Computed values

Calculations on Cr3Ta4 in P6/mmm with DFT (r2SCAN) yield a d_NN(Cr–Cr) of 2.45 Å and a d_NN(Ta–Ta) of 2.58 Å.
With DFT (r2SCAN), we obtain for KCeCO7P in P21 a minimum C–O interatomic distance of 1.24 Å, a minimum P–O interatomic distance of 1.53 Å, a minimum Ce–O interatomic distance of 2.24 Å and a minimum K–O interatomic distance of 2.63 Å.
Calculations on MnHf2Ge2 in C2/m with DFT (r2SCAN) yield a minimum Mn–Ge interatomic distance of 2.39 Å and a minimum Hf–Ge interatomic distance of 2.72 Å.
With DFT (r2SCAN), we obtain for KEuF4 in Pnma a minimum Eu–F interatomic distance of 2.25 Å and a minimum K–F interatomic distance of 2.59 Å.